Computed values

| formula | space group | functional | enthalpy of formation [eV per atom] |
|---|---|---|---|
| AlNb3(PO4)6 | R3 | r2SCAN | -2.7 |
| Rb3Ca2Br7 | I4/mmm | r²SCAN+rVV10 | -2.1 |